Relaxed structures from a DFT study of these cases:
- an O vacancy with added 2 F near the interface of amorphous La2O3 on amorphous SiO2
- an O vacancy near the interface of amorphous La2O3 on amorphous SiO2

They can include metastable forms and reference structures, such as a clean host or a free molecule. Learned potentials proposed many of the starting structures, and made any amorphous part.

A periodic cell (F2La36O123Si35, charge -1, net moment 1 μB), relaxed in r2SCAN:
196
Lattice="11 0 0 0 11 0 0 0 26.0342" pbc="T T T"
Si 1.358 3.888 0.045
La 4.862 10.445 0.082
O 5.711 8.094 0.235
O 0.932 8.193 0.343
La 1.311 0.869 0.481
O 7.381 10.838 0.543
O 9.949 0.421 0.797
La 8.707 2.986 0.766
O 2.717 3.328 0.81
O 0.106 3.288 0.875
La 10.314 6.428 0.912
O 2.978 10.453 1.102
La 2.805 7.007 1.394
O 6.1 3.236 1.493
O 8.772 4.952 2.174
La 7.223 8.954 2.408
O 5.355 10.53 2.414
O 9.485 8.236 2.531
O 0.9 6.1 2.579
La 6.437 5.304 2.74
O 8.589 2.022 2.816
O 1.268 0.926 2.911
O 4.074 5.665 2.9
La 10.028 0.018 3.283
La 2.675 3.752 3.332
La 6.341 1.504 3.399
O 2.79 8.281 3.365
La 3.097 10.61 3.511
O 6.39 7.454 3.946
O 4.038 2.11 4.031
La 0.134 7.527 4.229
La 9.553 3.86 4.268
O 7.888 10.234 4.299
O 6.92 4.04 4.497
O 0.938 3.596 4.862
La 4.017 7.095 4.939
O 0.335 9.8 4.854
O 10.039 1.586 5.038
O 3.554 4.842 5.565
O 9.973 5.754 5.614
O 6.352 1.435 5.707
La 1.171 1.414 5.842
O 1.796 7.286 6.007
La 7.487 8.522 5.984
O 2.916 10.686 6.059
La 5.345 3.469 6.18
La 8.437 0.996 6.533
La 1.412 5.068 6.72
O 5.306 8.143 6.761
La 1.205 9.29 7.094
O 8.716 3.158 7.506
O 9.255 8.065 7.479
O 7.362 10.213 7.577
O 10.651 0.212 7.708
O 1.495 2.769 7.707
La 4.843 10.423 7.689
La 8.823 5.707 7.831
O 6.244 4.956 8.047
O 5.017 1.987 8.249
O 10.898 5.217 8.57
O 2.884 9.346 8.585
O 2.865 5.372 8.812
La 4.765 6.863 9.005
La 10.539 2.78 9.136
La 6.988 2.981 9.245
La 9.273 9.764 9.163
La 3.184 2.958 9.32
O 5.364 9.109 9.673
O 8.805 1.349 9.926
O 8.604 4.426 10.112
La 1.151 6.023 10.421
O 0.235 8.864 10.483
O 1.136 3.663 10.699
O 2.57 1.174 10.766
La 2.598 9.723 10.83
O 5.995 6.565 11.116
O 3.11 7.248 11.092
O 8.476 9.945 11.45
O 4.154 3.772 11.512
O 6.458 2.333 11.588
La 6.366 8.849 11.637
La 8.068 5.455 12.015
La 8.532 1.204 12.176
F 4.485 10.045 12.308
Si 5.391 3.208 12.415
La 2.016 2.538 12.49
O 10.71 6.286 12.629
La 10.22 8.783 12.607
La 4.247 6.124 12.752
O 0.018 1.478 13.001
O 6.041 4.489 13.133
O 1.491 9.712 13.104
O 8.859 3.444 13.206
O 1.949 5.01 13.221
O 8.195 7.6 13.373
O 4.587 2.246 13.514
Si 0.593 5.641 13.829
O 5.684 7.68 13.907
O 9.474 10.738 14.022
O 3.293 0.263 14.439
Si 10.582 0.822 14.433
Si 2.025 10.234 14.512
Si 7.133 7.736 14.589
O 6.076 0.348 14.652
Si 4.635 1.109 14.65
Si 9.45 3.548 14.69
O 10.729 4.568 14.71
O 0.988 6.869 14.892
O 0.854 0.141 15.226
O 9.938 2.096 15.272
O 3.543 6.404 15.424
O 2.527 8.957 15.396
O 7.383 9.153 15.365
O 8.263 4.104 15.677
O 7.438 6.617 15.735
Si 2.246 7.41 15.739
Si 6.734 10.499 15.901
F 4.515 1.832 16.052
O 5.648 4.788 16.178
Si 7.248 5.155 16.36
Si 4.244 5.455 16.593
O 7.826 0.372 16.715
O 5.471 10.191 16.876
O 3.11 4.356 16.964
O 2.095 7.361 17.361
O 0.988 2.892 17.719
O 4.494 6.441 17.859
Si 8.305 1.154 18.036
O 7.609 5.168 17.959
O 9.914 1.332 18.113
O 7.584 2.596 18.159
Si 2.38 3.574 18.174
Si 3.337 7.447 18.412
Si 5.195 9.89 18.432
O 3.915 8.932 18.556
O 3.413 2.445 18.676
Si 10.773 2.555 18.742
O 9.776 3.831 18.902
Si 8.152 3.945 18.866
O 6.535 9.187 19.055
O 4.851 0.268 19.21
O 7.88 0.379 19.38
O 1.921 4.578 19.374
Si 3.783 1.329 19.776
O 2.871 6.95 19.852
Si 7.604 9.942 20.02
O 2.451 0.537 20.245
O 0.391 2.177 20.203
O 9.04 9.217 20.249
O 7.624 4.056 20.389
Si 2.499 5.54 20.535
O 4.434 2.146 21.02
Si 1.122 1.005 21.064
O 3.83 4.797 21.063
O 0.063 10.799 21.146
O 0.314 8.2 21.217
Si 10.258 9.418 21.327
O 6.811 10.159 21.402
O 1.489 5.936 21.749
Si 4.402 3.526 21.863
Si 7.456 3.811 21.971
O 2.845 8.109 22.248
Si 1.327 7.486 22.268
O 8.002 2.347 22.442
O 5.881 3.884 22.36
O 1.651 1.533 22.5
O 8.174 4.989 22.788
O 9.549 9.441 22.767
Si 6.289 10.099 22.898
O 4.738 9.692 23.09
O 3.503 3.323 23.193
Si 3.857 8.374 23.463
O 6.364 0.559 23.584
O 7.162 9.024 23.726
Si 2.456 2.173 23.764
O 4.885 7.184 23.806
O 0.814 7.766 23.769
Si 7.561 1.652 23.857
Si 8.745 8.706 23.937
O 8.994 7.131 23.966
Si 8.324 5.672 24.25
O 8.799 0.838 24.532
O 1.352 2.971 24.66
O 0.948 10.339 24.737
O 3.367 1.306 24.776
O 3.033 8.675 24.838
O 7.009 2.735 24.88
O 6.875 5.96 24.956
Si 1.324 8.828 24.963
O 9.228 4.898 25.286
Si 5.528 6.819 25.284
O 9.159 9.299 25.378
La 4.864 3.473 25.697
O 1.379 5.463 25.897
Si 8.82 10.835 25.861
O 4.567 5.757 26.02

A periodic cell (F2La36O123Si35, charge -2), relaxed in r2SCAN:
196
Lattice="11 0 0 0 11 0 0 0 26.0342" pbc="T T T"
Si 1.358 3.881 0.06
La 4.861 10.465 0.084
O 5.688 8.112 0.246
O 0.962 8.205 0.326
La 1.289 0.857 0.497
O 7.37 10.813 0.559
O 9.942 0.39 0.827
La 8.716 3.005 0.8
O 2.714 3.315 0.826
O 0.112 3.248 0.874
La 10.314 6.473 0.95
O 2.98 10.471 1.11
La 2.811 7.032 1.433
O 6.086 3.265 1.502
O 8.787 4.952 2.216
O 5.348 10.559 2.414
O 9.438 8.246 2.534
La 7.166 8.968 2.465
O 0.892 6.18 2.615
La 6.429 5.337 2.736
O 8.57 2.014 2.823
O 1.21 0.846 2.925
O 4.061 5.659 2.909
La 9.989 10.972 3.313
La 6.312 1.547 3.405
La 2.659 3.75 3.369
O 2.915 8.316 3.374
La 3.11 10.635 3.523
O 3.968 2.03 3.981
O 6.352 7.445 3.997
La 9.477 3.817 4.346
La 10.998 7.475 4.316
O 7.84 10.2 4.353
O 6.874 4.064 4.475
O 0.886 3.572 4.86
O 0.228 9.73 4.929
La 3.983 7.082 4.979
O 9.975 1.541 5.065
O 3.533 4.799 5.545
O 6.38 1.511 5.678
O 9.867 5.743 5.651
La 1.118 1.354 5.859
O 1.731 7.245 5.995
La 7.432 8.484 6.05
La 5.381 3.527 6.248
O 2.837 10.656 6.171
La 8.389 0.946 6.58
La 1.399 5.01 6.742
O 5.272 8.122 6.838
La 1.158 9.223 7.173
O 8.697 3.124 7.507
O 9.186 8.046 7.551
O 7.256 10.184 7.63
O 1.488 2.706 7.688
O 10.623 0.226 7.75
La 4.794 10.393 7.804
La 8.784 5.684 7.93
O 6.279 4.939 8.036
O 5.059 1.957 8.231
O 10.886 5.138 8.576
O 2.907 8.992 8.572
O 2.878 5.248 8.72
La 10.533 2.672 9.119
La 4.565 6.902 9.054
La 3.195 2.878 9.306
La 6.983 2.949 9.307
La 9.22 9.749 9.252
O 5.174 9.387 9.937
O 8.767 1.337 9.953
O 8.591 4.434 10.122
O 0.21 9.013 10.415
La 1.125 5.813 10.474
F 8.676 7.46 10.535
O 2.694 1.031 10.734
O 1.179 3.495 10.658
La 2.588 9.614 10.843
O 2.992 7.052 10.921
O 5.923 6.705 11.091
O 4.165 3.758 11.446
O 8.413 10.018 11.527
O 6.494 2.398 11.627
La 6.337 8.886 11.779
La 8.033 5.528 12.012
La 8.524 1.255 12.256
Si 5.377 3.252 12.433
La 2.163 2.412 12.507
O 10.732 6.292 12.594
F 4.077 8.839 12.59
La 10.207 8.807 12.584
La 4.223 6.241 12.761
O 0.044 1.56 12.96
O 6.007 4.593 13.069
O 1.4 9.687 13.063
O 8.851 3.538 13.237
O 1.942 4.987 13.172
O 4.599 2.321 13.528
O 8.32 7.583 13.462
Si 0.616 5.659 13.804
O 3.338 0.259 14.033
O 5.838 7.539 13.999
O 9.566 10.775 14.014
Si 10.663 0.881 14.398
Si 2.091 10.28 14.384
O 6.025 0.33 14.575
Si 9.478 3.607 14.707
O 10.741 4.646 14.738
Si 7.264 7.731 14.681
O 1.048 6.914 14.826
Si 4.523 1.249 14.875
O 0.973 0.236 15.149
O 9.991 2.144 15.241
O 2.573 9.023 15.327
O 7.442 9.207 15.348
O 3.57 6.448 15.408
O 8.311 4.128 15.743
Si 2.285 7.483 15.687
Si 6.717 10.554 15.824
O 7.607 6.678 15.88
O 5.713 4.885 16.185
Si 7.316 5.201 16.424
O 7.816 0.461 16.625
Si 4.288 5.516 16.578
O 5.56 10.143 16.902
O 3.168 4.405 16.969
O 2.114 7.442 17.311
O 1.017 2.929 17.691
O 4.51 6.513 17.842
Si 8.323 1.169 17.966
O 9.935 1.363 18.048
O 7.625 5.173 18.034
Si 2.424 3.585 18.141
O 7.601 2.599 18.196
Si 3.337 7.503 18.385
Si 5.228 9.898 18.443
O 3.44 2.441 18.638
O 3.914 8.982 18.578
Si 10.801 2.564 18.703
O 9.805 3.834 18.917
Si 8.18 3.935 18.905
O 4.901 0.29 19.215
O 6.515 9.164 19.153
O 7.936 0.33 19.284
O 1.967 4.559 19.374
Si 3.818 1.346 19.752
O 2.846 6.967 19.807
Si 7.631 9.955 20.023
O 2.494 0.549 20.246
O 0.416 2.159 20.161
O 9.054 9.209 20.275
O 7.665 4.037 20.434
Si 2.526 5.555 20.509
Si 1.151 1.009 21.043
O 4.448 2.189 20.994
O 3.872 4.849 21.062
O 0.1 10.794 21.134
O 0.332 8.198 21.213
Si 10.283 9.422 21.332
O 6.904 10.298 21.422
O 1.515 5.936 21.731
Si 4.412 3.556 21.854
Si 7.466 3.801 22.009
O 2.87 8.106 22.223
Si 1.353 7.484 22.253
O 5.888 3.891 22.383
O 1.65 1.551 22.488
O 7.997 2.333 22.485
O 8.184 4.973 22.834
O 9.598 9.455 22.784
Si 6.32 10.129 22.886
O 4.771 9.692 23.012
O 3.495 3.345 23.172
Si 3.882 8.395 23.432
O 6.354 0.556 23.648
O 7.185 9.028 23.69
Si 2.456 2.191 23.753
O 4.899 7.204 23.806
O 0.853 7.764 23.758
Si 7.556 1.65 23.903
O 9.011 7.137 23.945
Si 8.765 8.713 23.929
Si 8.334 5.69 24.276
O 8.797 0.834 24.569
O 1.36 2.993 24.656
O 0.945 10.348 24.728
O 3.37 1.324 24.761
O 3.058 8.729 24.8
O 7.009 2.741 24.919
Si 1.348 8.841 24.945
O 6.888 6 24.977
O 9.232 4.934 25.33
Si 5.523 6.839 25.291
O 9.155 9.288 25.383
La 4.849 3.482 25.711
O 1.368 5.458 25.948
Si 8.812 10.816 25.888
O 4.561 5.771 26.014

A periodic cell (F2La36O123Si35), relaxed in HSE06:
196
Lattice="11 0 0 0 11 0 0 0 26.0342" pbc="T T T"
Si 1.34 3.88 0.099
La 4.89 10.455 0.068
O 5.663 8.115 0.268
O 0.925 8.184 0.311
La 1.309 0.848 0.479
O 7.383 10.806 0.564
O 9.938 0.429 0.84
La 8.703 3.009 0.824
O 0.091 3.228 0.891
O 2.705 3.34 0.868
La 10.307 6.472 0.974
O 3.008 10.437 1.081
La 2.779 7.071 1.401
O 6.038 3.319 1.579
O 8.79 4.954 2.251
O 5.376 10.623 2.438
La 7.228 9.039 2.499
O 0.889 6.181 2.633
O 9.488 8.294 2.616
La 6.453 5.37 2.808
O 1.238 0.826 2.916
O 8.536 2.019 2.883
O 4.101 5.783 2.921
La 10.033 0.033 3.298
La 2.744 3.912 3.329
La 6.285 1.617 3.443
O 2.721 8.315 3.392
La 3.15 10.595 3.449
O 6.366 7.526 4.011
O 3.893 2.176 4.168
La 9.579 3.894 4.304
La 0.15 7.564 4.314
O 7.909 10.247 4.403
O 6.841 4.061 4.529
O 0.989 3.685 4.813
O 10.144 1.647 5.03
La 3.977 7.197 4.978
O 0.295 9.84 5
La 1.316 1.543 5.615
O 3.58 4.964 5.582
O 6.317 1.466 5.744
O 9.992 5.753 5.666
O 3.099 10.497 5.922
La 7.409 8.495 6.058
La 5.302 3.508 6.237
O 1.77 7.398 6.159
La 8.445 0.949 6.425
La 1.472 5.092 6.783
O 5.243 8.119 6.877
La 1.333 9.551 7.059
O 8.712 3.086 7.48
O 1.534 2.68 7.599
O 8.989 7.948 7.607
O 7.35 10.258 7.626
La 4.89 10.503 7.65
O 10.547 0.184 7.745
La 8.853 5.639 7.882
O 6.307 4.955 8.018
O 5.034 1.977 8.274
O 10.947 5.093 8.619
O 2.878 5.418 8.745
O 2.766 10.727 8.707
La 10.531 2.652 8.989
La 4.796 6.651 8.969
La 9.299 9.758 9.129
La 7.006 2.929 9.234
La 3.042 2.18 9.378
O 5 9.079 9.773
O 8.815 1.359 9.937
O 8.572 4.411 10.093
La 1.326 5.683 10.442
O 0.312 8.993 10.377
O 1.205 3.326 10.643
F 8.643 7.445 10.596
La 2.589 9.651 10.763
O 6.01 6.488 11.061
O 3.111 7.148 11.082
O 2.779 0.934 11.309
O 8.449 9.969 11.403
O 6.458 2.302 11.541
O 4.094 3.679 11.455
La 6.497 8.693 11.455
La 8.098 5.42 11.997
La 8.559 1.194 12.149
Si 5.357 3.165 12.334
La 10.216 8.739 12.487
F 5.183 10.729 12.498
La 2.004 2.534 12.639
O 10.678 6.259 12.612
La 4.271 6.092 12.727
O 10.978 1.46 12.94
O 5.988 4.449 13.061
O 1.93 5.018 13.098
O 1.536 9.557 13.053
O 8.831 3.424 13.197
O 8.188 7.636 13.365
O 4.629 2.139 13.462
O 5.68 7.818 13.746
Si 4.82 0.59 13.824
Si 0.584 5.608 13.784
O 9.567 10.626 13.974
O 3.432 0.029 14.352
Si 10.611 0.769 14.368
Si 2.057 10.126 14.442
Si 7.093 7.784 14.541
O 10.792 4.455 14.625
O 6.142 0.404 14.713
Si 9.461 3.498 14.662
O 1.001 6.765 14.894
O 0.97 0.169 15.091
O 9.929 2.024 15.215
O 3.569 6.34 15.403
O 2.49 8.875 15.386
O 7.307 9.145 15.418
O 7.307 6.588 15.634
O 8.324 4.132 15.66
Si 2.251 7.324 15.734
Si 6.736 10.528 15.962
O 5.665 4.705 16.182
Si 7.254 5.142 16.33
Si 4.265 5.389 16.584
O 7.861 0.381 16.743
O 3.133 4.284 16.943
O 5.47 10.298 16.936
O 2.118 7.282 17.349
O 0.992 2.885 17.75
O 4.51 6.379 17.84
O 7.631 5.183 17.927
Si 8.31 1.174 18.072
O 9.915 1.353 18.161
O 7.599 2.621 18.187
Si 2.405 3.533 18.177
Si 3.367 7.402 18.389
O 3.944 8.886 18.493
Si 5.192 9.886 18.465
O 3.425 2.371 18.631
Si 10.775 2.579 18.78
O 9.791 3.865 18.9
Si 8.171 3.981 18.874
O 6.541 9.186 19.066
O 4.809 0.21 19.307
O 7.85 0.394 19.397
O 1.997 4.548 19.379
Si 3.758 1.314 19.805
O 2.906 6.939 19.836
Si 7.609 9.946 20.028
O 0.375 2.217 20.249
O 9.059 9.25 20.235
O 2.411 0.565 20.285
O 7.674 4.104 20.41
Si 2.521 5.545 20.536
O 4.397 2.181 21.014
Si 1.098 1.044 21.114
O 3.837 4.829 21.12
O 0.345 8.254 21.191
O 0.033 10.847 21.206
Si 10.261 9.442 21.329
O 6.829 10.135 21.417
O 1.483 5.967 21.713
Si 4.409 3.541 21.881
Si 7.477 3.851 21.992
Si 1.344 7.517 22.234
O 2.868 8.121 22.23
O 5.897 3.884 22.343
O 1.648 1.571 22.542
O 8.024 2.402 22.505
O 8.154 5.026 22.847
O 9.537 9.405 22.758
Si 6.303 10.117 22.908
O 4.75 9.719 23.105
O 3.538 3.326 23.227
Si 3.865 8.396 23.452
O 6.384 0.583 23.576
O 0.826 7.788 23.733
Si 2.47 2.201 23.797
O 4.897 7.219 23.814
O 7.165 9.06 23.767
Si 7.555 1.686 23.897
O 8.97 7.148 24.047
Si 8.744 8.721 23.96
Si 8.291 5.695 24.315
O 8.792 0.883 24.586
O 1.376 3.008 24.695
O 3.365 1.333 24.819
O 3.026 8.692 24.816
O 0.948 10.348 24.754
Si 1.324 8.833 24.939
O 6.973 2.725 24.953
O 6.836 5.974 25.013
Si 5.49 6.848 25.306
O 9.177 4.93 25.375
O 9.189 9.336 25.378
La 4.845 3.522 25.745
Si 8.82 10.849 25.886
O 1.328 5.457 26.006
O 4.497 5.795 26.007

A periodic cell (F2La36O123Si35), relaxed in HSE06:
196
Lattice="11 0 0 0 11 0 0 0 26.0342" pbc="T T T"
O 4.689 5.747 0.241
La 4.831 10.414 0.189
O 5.742 8.125 0.304
La 1.271 0.886 0.416
O 0.908 8.115 0.4
O 7.354 10.846 0.644
O 9.921 0.439 0.841
La 8.642 3.045 0.822
O 2.636 3.353 0.761
O 0.053 3.304 0.86
La 10.216 6.42 0.968
O 2.911 10.52 1.141
O 5.897 3.111 1.549
La 2.707 6.863 1.474
O 8.571 4.934 2.222
La 7.25 8.915 2.451
O 5.286 10.503 2.479
O 0.772 5.985 2.636
O 9.501 8.155 2.564
O 8.495 2.008 2.845
La 6.139 5.239 2.771
O 1.246 1.153 2.884
La 2.159 3.707 3.199
O 3.796 5.454 3.15
La 10.047 0.163 3.29
O 2.558 8.212 3.308
La 6.377 1.434 3.366
La 2.897 10.484 3.515
O 6.265 7.438 3.861
La 0.161 7.545 4.231
O 8.015 10.189 4.317
O 6.679 3.864 4.445
La 9.217 4.053 4.482
O 3.321 2.413 4.751
O 0.597 9.981 4.767
O 9.997 1.713 5.011
O 0.724 3.91 5.036
La 4.04 7.387 5.092
O 9.254 6.123 5.524
O 6.224 1.29 5.64
La 1.115 1.668 5.793
O 3.423 9.796 5.787
La 7.709 8.365 5.954
La 5.059 3.339 6.081
O 1.668 7.312 6.097
O 4.003 5.463 6.402
La 8.382 1.002 6.473
La 1.744 5.112 6.94
O 5.577 8.056 6.866
La 1.312 9.454 6.978
O 8.785 3.212 7.399
O 9.493 8.182 7.492
O 10.653 0.336 7.575
O 7.494 10.179 7.562
La 4.98 10.312 7.574
O 1.621 2.769 7.721
La 8.97 5.889 8.014
O 5.114 2.149 8.203
O 6.62 5.148 8.239
O 2.765 10.372 8.491
O 0.083 5.26 8.598
La 4.909 6.537 8.782
La 10.566 2.804 9.048
La 7.093 3.07 9.149
O 3.006 5.133 9.053
La 9.427 9.874 9.088
La 3.209 2.592 9.447
O 5.072 9.05 9.693
O 8.868 1.373 9.849
O 8.821 4.378 10.132
F 8.557 7.399 10.286
O 0.329 9.027 10.405
La 1.327 5.767 10.568
O 1.198 3.411 10.716
La 2.631 9.69 10.681
O 6.022 6.452 11.061
O 2.833 1.036 11.158
O 3.052 7.254 11.176
La 6.534 8.659 11.355
O 8.507 9.966 11.364
O 6.514 2.427 11.479
O 4.121 3.744 11.573
La 8.119 5.409 11.979
La 8.581 1.216 12.072
Si 5.432 3.215 12.374
La 10.269 8.798 12.496
F 5.256 10.742 12.463
La 2.042 2.512 12.634
O 10.697 6.293 12.614
La 4.296 6.126 12.709
O 10.977 1.492 12.897
O 1.558 9.638 13.014
O 6.06 4.487 13.118
O 1.913 5.01 13.149
O 8.831 3.419 13.191
O 8.222 7.618 13.297
O 4.745 2.131 13.461
O 5.717 7.836 13.712
Si 4.891 0.578 13.805
Si 0.572 5.633 13.809
O 9.591 10.66 13.96
O 3.474 0.057 14.299
Si 10.629 0.812 14.336
Si 2.085 10.178 14.408
Si 7.135 7.768 14.488
O 6.185 0.355 14.718
Si 9.442 3.511 14.663
O 10.726 4.528 14.658
O 0.991 6.813 14.898
O 1.012 0.244 15.046
O 9.959 2.052 15.205
O 3.563 6.399 15.41
O 2.485 8.927 15.365
O 7.38 9.108 15.393
O 7.34 6.558 15.575
O 8.275 4.081 15.662
Si 2.243 7.38 15.727
Si 6.771 10.466 15.957
O 5.63 4.743 16.18
Si 7.232 5.132 16.306
Si 4.236 5.432 16.586
O 7.864 0.325 16.774
O 3.095 4.331 16.931
O 5.492 10.199 16.91
O 2.099 7.348 17.343
O 0.966 2.911 17.727
O 7.6 5.161 17.909
O 4.471 6.404 17.862
Si 8.307 1.144 18.087
O 9.91 1.345 18.142
O 7.577 2.584 18.188
Si 2.374 3.564 18.159
Si 3.332 7.434 18.404
O 3.926 8.909 18.538
Si 5.194 9.882 18.457
O 3.401 2.401 18.599
Si 10.755 2.58 18.756
O 9.758 3.853 18.895
Si 8.136 3.959 18.858
O 6.529 9.191 19.096
O 4.82 0.252 19.233
O 7.884 0.374 19.433
O 1.964 4.563 19.375
Si 3.751 1.331 19.755
O 2.841 6.965 19.843
Si 7.587 9.941 20.074
O 2.413 0.56 20.233
O 0.366 2.205 20.217
O 9.015 9.21 20.325
O 7.632 4.077 20.395
Si 2.489 5.556 20.534
O 4.378 2.193 20.977
Si 1.09 1.02 21.059
O 3.827 4.849 21.087
O 0.032 10.818 21.156
O 0.327 8.231 21.275
Si 10.251 9.43 21.377
O 6.764 10.157 21.439
O 1.465 5.94 21.737
Si 4.382 3.552 21.845
Si 7.445 3.833 21.978
O 5.864 3.881 22.341
Si 1.327 7.475 22.305
O 2.86 8.057 22.32
O 1.626 1.534 22.497
O 7.977 2.379 22.5
O 8.139 5.019 22.811
O 9.567 9.457 22.829
Si 6.27 10.086 22.943
O 3.484 3.336 23.178
O 4.739 9.636 23.185
O 6.343 0.554 23.617
Si 3.84 8.332 23.557
Si 2.418 2.206 23.739
O 7.164 9.016 23.744
O 0.821 7.727 23.812
Si 7.515 1.669 23.899
O 4.812 7.116 23.966
O 8.998 7.147 24.027
Si 8.743 8.722 23.982
Si 8.309 5.691 24.273
O 8.743 0.866 24.605
O 1.286 3.008 24.605
O 3.298 1.355 24.785
O 0.9 10.274 24.815
O 6.946 2.736 24.934
O 3.007 8.666 24.917
O 6.876 5.985 24.998
Si 1.301 8.769 25.03
O 9.194 4.901 25.315
Si 5.546 6.818 25.411
O 9.107 9.325 25.433
La 4.798 3.444 25.702
O 1.307 5.476 25.909
Si 8.773 10.857 25.922
Si 1.277 3.901 26.021

A periodic cell (F2La36O123Si35, charge -1, net moment 1 μB), relaxed in HSE06:
196
Lattice="11 0 0 0 11 0 0 0 26.0342" pbc="T T T"
Si 1.363 3.868 0.074
La 4.898 10.463 0.063
O 5.656 8.116 0.249
O 0.99 8.192 0.308
La 1.307 0.854 0.49
O 7.399 10.759 0.538
O 9.961 0.376 0.824
La 8.732 3.01 0.789
O 2.72 3.311 0.842
O 0.119 3.212 0.868
La 10.338 6.489 0.938
O 3.028 10.517 1.09
La 2.833 7.042 1.421
O 6.107 3.301 1.511
O 8.832 4.928 2.228
O 5.395 10.624 2.392
O 9.411 8.215 2.505
La 7.168 8.991 2.491
O 0.917 6.246 2.617
La 6.478 5.351 2.747
O 8.575 2.003 2.813
O 1.222 0.791 2.934
O 4.101 5.668 2.903
O 3.065 8.351 3.317
La 10.016 10.954 3.284
La 6.321 1.602 3.381
La 2.711 3.803 3.355
La 3.181 10.648 3.462
O 3.97 2.072 3.995
O 6.378 7.446 4.01
La 9.505 3.791 4.297
La 10.92 7.432 4.308
O 7.878 10.178 4.376
O 6.886 4.053 4.457
O 0.92 3.605 4.826
La 3.991 7.088 4.945
O 0.169 9.662 4.907
O 10.048 1.536 5.024
O 3.54 4.821 5.541
O 9.849 5.708 5.633
La 1.192 1.415 5.742
O 6.396 1.517 5.659
O 1.712 7.246 5.959
La 7.394 8.475 6.066
O 2.845 10.666 6.096
La 5.371 3.511 6.209
La 8.411 0.898 6.473
La 1.419 5.023 6.723
O 5.231 8.141 6.823
La 1.198 9.281 7.054
O 8.741 3.042 7.5
O 1.529 2.677 7.64
O 9.053 7.975 7.608
O 7.26 10.218 7.601
O 10.59 0.167 7.763
La 4.803 10.401 7.767
O 6.337 4.86 7.941
La 8.772 5.622 7.861
O 5.022 1.961 8.233
O 10.886 5.099 8.546
O 2.886 9.079 8.563
O 2.854 5.242 8.735
La 10.552 2.618 9.015
La 4.516 6.958 9.038
La 7.014 2.92 9.227
La 9.218 9.75 9.216
La 3.187 2.865 9.297
O 5.231 9.285 9.821
O 8.812 1.359 9.96
O 8.511 4.478 10.096
La 1.101 5.797 10.425
O 0.166 9.021 10.453
O 1.138 3.486 10.634
F 8.573 7.523 10.657
O 2.7 1.057 10.824
La 2.504 9.62 10.8
O 2.944 7.099 10.898
O 5.853 6.655 11.061
O 4.095 3.774 11.451
O 8.39 10.056 11.508
O 6.474 2.443 11.569
La 6.371 8.84 11.663
La 7.984 5.508 11.988
La 8.551 1.279 12.194
Si 5.349 3.283 12.359
La 2.048 2.506 12.473
F 4.097 8.955 12.508
O 10.709 6.306 12.576
La 10.151 8.809 12.573
La 4.189 6.282 12.719
O 0.005 1.559 12.957
O 5.93 4.588 13.078
O 1.913 5.006 13.136
O 1.393 9.691 13.066
O 8.806 3.536 13.232
O 4.62 2.233 13.45
O 8.281 7.595 13.481
Si 4.826 0.634 13.702
Si 0.584 5.663 13.778
O 5.79 7.588 13.95
O 9.548 10.768 14.013
O 3.364 0.181 14.22
Si 10.63 0.881 14.392
Si 2.035 10.228 14.415
O 6.103 0.422 14.69
Si 9.448 3.605 14.693
O 10.73 4.616 14.69
Si 7.201 7.738 14.668
O 1.017 6.878 14.838
O 0.967 0.256 15.131
O 9.961 2.142 15.232
O 2.512 8.979 15.347
O 3.546 6.42 15.409
O 7.354 9.195 15.401
O 8.302 4.149 15.733
Si 2.249 7.432 15.705
O 7.512 6.675 15.864
Si 6.73 10.556 15.927
O 5.692 4.84 16.195
Si 7.289 5.195 16.424
Si 4.271 5.487 16.574
O 7.844 0.432 16.702
O 5.483 10.285 16.922
O 3.167 4.357 16.952
O 2.1 7.405 17.324
O 1.009 2.942 17.725
O 4.492 6.479 17.835
Si 8.338 1.181 18.033
O 7.615 5.177 18.027
O 9.943 1.376 18.1
O 7.609 2.611 18.211
Si 2.432 3.567 18.154
Si 3.336 7.483 18.381
O 3.928 8.958 18.542
Si 5.211 9.914 18.459
O 3.439 2.38 18.574
Si 10.799 2.59 18.747
O 9.802 3.859 18.927
Si 8.18 3.957 18.917
O 6.547 9.191 19.068
O 4.873 0.265 19.282
O 7.928 0.364 19.352
O 2.038 4.538 19.397
Si 3.794 1.349 19.764
O 2.855 6.971 19.808
Si 7.645 9.939 20.005
O 0.407 2.197 20.204
O 9.08 9.213 20.221
O 2.465 0.575 20.256
O 7.673 4.058 20.444
Si 2.549 5.567 20.528
O 4.414 2.243 20.962
Si 1.134 1.031 21.072
O 3.898 4.899 21.105
O 0.083 10.818 21.135
O 0.358 8.225 21.189
Si 10.291 9.429 21.301
O 6.885 10.181 21.397
O 1.513 5.954 21.72
Si 4.418 3.581 21.862
Si 7.479 3.813 22.019
Si 1.365 7.505 22.236
O 2.887 8.11 22.213
O 5.9 3.873 22.381
O 1.654 1.553 22.511
O 8.025 2.357 22.502
O 9.578 9.44 22.736
O 8.178 4.988 22.848
Si 6.338 10.098 22.88
O 4.786 9.691 23.032
O 3.503 3.354 23.173
Si 3.893 8.392 23.427
O 6.397 0.543 23.594
O 0.862 7.792 23.736
O 7.201 9.02 23.708
Si 2.473 2.201 23.762
O 4.906 7.203 23.799
Si 7.57 1.647 23.901
O 9.034 7.136 23.943
Si 8.785 8.709 23.911
Si 8.336 5.707 24.286
O 8.812 0.85 24.579
O 1.38 2.997 24.666
O 0.974 10.354 24.744
O 3.397 1.347 24.766
O 3.069 8.727 24.789
O 6.991 2.705 24.934
Si 1.367 8.846 24.936
O 6.899 6.035 24.99
Si 5.52 6.848 25.288
O 9.212 9.297 25.344
O 9.219 4.949 25.35
La 4.853 3.489 25.731
Si 8.839 10.805 25.874
O 1.361 5.443 25.985
O 4.561 5.768 25.993
